vdW-DF-cx predicts that orthorhombic Ti2FeIr2PdZnGa (I2_12_12_1) (remark: doubtful: it includes the strain energy of another functional's geometry) has a mixing energy relative to Ti<sub>2</sub>FeIr<sub>2</sub>PdZn<sub>2</sub> and Ti<sub>2</sub>FeIr<sub>2</sub>PdGa<sub>2</sub> in the P-4m2 structure of -3.707 meV per atom.